compound; case; method; remark; nearest-neighbor distance from the molecule's C to surface Ru [Å]; precursor Ru height relative to the top of the undisturbed layer (highest heavy atom) [Å]; net molecular charge in the adsorbed state (Bader partitioning) [e]
Ru(0001) (clean surface); "bis(ethylcyclopentadienyl)ruthenium adsorbed on a full inhibitor layer of (dimethylamino)dimethyl(octyl)silane (bound by SiMe2(nOct)(NMe2) → SiC12H28N* + ½ H2; 1.9 per nm²), less one molecule per cell,, in-plane cell area 1.57 nm²"; r2SCAN+rVV10; the reference layer relaxed to a lower form; 2.59; -0.8; -0.02